Computed values

r²SCAN+U gives K2CoCl4F2 [C2/m] a hole mass (along b) of 0.99 m_e, a hole mass (along c) of 1.1 m_e and a hole mass (normal to the bc plane) of 25 m_e.